| Formula | Symmetry | System | Method | Remark | Result |
|---|---|---|---|---|---|
| amorphous Ga-Zn oxide (Ga:Zn = 1:2) | - | Zn atom (bonded to 5 O; to 4 O without the defect; 2.49 Å from the defect) at interstitial H (charge -1; as a hydroxyl; nearest metals Zn at 2.5 Å, Zn at 2.6 Å, Ga at 2.7 Å, Zn at 2.7 Å and Ga at 2.7 Å) | HSE06 on r²SCAN geometries | such values missed their lab check; a learned potential made the glass; metals trap two of the electrons, and in HSE06 such forms are almost never as stable as charge +1; includes a lasting rearrangement of the glass | ⁶⁷Zn quadrupole coupling C_Q (eQV_zz/h) -27.5 MHz |
| HfO2/SiO2 bilayer on (001)-oriented Si0.75Ge0.25 epitaxially strained to the Si lattice | - | O atom (bonded to 2 Si at 1.64 Å with an angle of 138°; 2.5 Å from the defect's centre; 0.1 Å into the Si0.75Ge0.25 from the Si0.75Ge0.25/SiO2 interface at the channel's lower face) at interstitial H (charge 0; spin moment 1 μB; 1.4 Å into the amorphous SiO2 from the Si0.75Ge0.25/SiO2 interface at the channel's lower face) in a stack | HSE06 ΔSCF | atoms' shifts narrowly missed their lab check; one small model of the interface; the alloy is an ordered stand-in; the mean of any spin-split line; includes this model's interface dipole | O 1s core-electron binding energy (CEBE) minus its mean inside the amorphous SiO2 on the channel's top face without the defect -1.14 eV |
| a-Al2O3 between two W(110) contacts (6.2 extra O/nm²) | - | O atom (bonded to 2 Al at 1.84 to 1.88 Å and 2 W at 2.14 to 2.23 Å; 2.8 Å from the defect's centre; 1.7 Å into the amorphous Al2O3 from the electrode's outer plane) at H on O's site (1.5 Å into the amorphous Al2O3 from the electrode's outer plane) in a stack | PBEsol ΔSCF on r²SCAN geometries | atoms' shifts narrowly missed their lab check; one small model of the interface; the stack has a lower, rebuilt form; includes a wider rearrangement of the stack; atoms move off their sites | O 1s CLS vs. the same atom with the defect absent 0.67 eV; initial-state O 1s binding energy shift relative to the same atom in the defect-free structure 0.52 eV; final-state contribution to the O 1s core-level shift relative to the same atom without the defect 0.15 eV |
| 6-cation-layer rutile (P42/mnm) SnO2(110) slab in vacuum | - | 2×1 cell, bare, doped with 2 In for Sn and 1 O vacancy per 43 Å² cell, dopants in the second cation layer | LDA on r²SCAN+rVV10 geometries | not checked against measurements | solution energy (taking up bixbyite In2O3 and giving off rutile SnO2) 1.050 eV per In; dopant-induced shift in the vacuum-level step ΔE_vac (dopant side minus far side) -0.02 eV |
| a-InGaZnO4 with 6.9 surface OH sites per nm² | - | gain peak (mostly the O-H stretch of weakly hydrogen-bonded OH bonded to Ga and In) in the infrared difference spectrum (after less before, reacting groups only, field normal to the surface, 20 cm-1 line width) of the step O-H* + SiH3(NiPr2) → O-SiH3* + HNiPr2, 1.2 nm² cell | r²SCAN+rVV10 | such values missed their lab check in r2SCAN+rVV10; one small patch, and a learned potential made the glass; the product may have lower forms | harmonic frequency 3674 cm^-1 |
| tetragonal (P42/nmc) ZrO2 with La on 3.12% of the cation sites and H on 1.56% of the anion sites | - | stress-free, one quasi-random Zr31LaO63H cell | r²SCAN+rVV10 | this method missed its lab check; functionals disagree widely | tr(ε^S)/3 (static, relative) 57.5; lowest principal static κ at fixed strain 18.7; intermediate principal value of the clamped static dielectric tensor 68.2; highest principal static relative permittivity at constant strain 85.6 |
| the reaction HfH(NH)* → HfH* + NH* on Hf/N-terminated HfN(100) | - | - | rev-vdW-DF2 | - | TS Hf···N distance (bond cleavage) 3.07 Å; imaginary frequency of the transition state (magnitude, rigid slab) 149 cm^-1; q_Bader(ads) at the TS -1.01 e; E_ZPE(TS) − E_ZPE(IS) -0.01 eV |
| N-Ga2Al dangling bond near the polar Al0.25Ga0.75N/Si3N4 interfaces | - | 0.9 Å into the Al0.25Ga0.75N from interface 2, the N face, (000-1), of Al0.25Ga0.75N against Si3N4, total charge 0, reaction: N• + H2 → N-H + H | HISS | one path at one site in one model; an end point may not be fully relaxed; not checked against measurements | total-energy change from separated reactants to separated products -0.39 eV |
| intermediate in the aqueous cleavage of the Sn-O bond of Sn(OH)F2-OSn(OH)3 (a cluster model of SnO2) by HF with H3O⁺ | - | 3 further explicit waters, etchant at 1 mol/L, its parts already together, a path on which the metal first binds the new group; at this point: with the bond whole and a new group other than water on the metal | B3LYP-D4/C-PCM | - | Sn–O distance to the leaving group 2.121 Å |
| (0001) face of wurtzite-structure ZnO after hydroxylation, carrying 5.6 OH bridges per nm² | - | C atom (in C2H5; bonded to 3 H and C) of reacted GaEt3 (split into C4H10Ga (on O) and C2H5 (on Zn)), coverage 0.92 per nm² | HSE06 ΔSCF on r²SCAN+rVV10 geometries | its lab check passed, but had no case like this; the slab has an unscreened polarization field; the slab's own field lowers the top's lines by roughly 0.2 eV against the substrate's; other products may be lower | EB(C 1s) (adsorbate-free surface E_vac = 0, calibrated to one experimental line) 287.52 eV |
| h-BN | P6_3/mmc | Al incorporated on the B sublattice, at the measured lattice, charge -1, spin 1/2, about Cs symmetry, nucleus: N with 3 B at 1.44 to 1.50 Å, 1.5 Å from the atom with the most spin | HSE06 | this charge is never the stable one | local p-channel spin population (PAW-sphere projection) 0.043 electrons |
| PtAl2 | Fm-3m | Nb incorporated on the Pt sublattice | RPBE on r²SCAN geometries | not checked against measurements | solution energy of Nb relative to bulk Nb and bulk Pt 4.51 eV |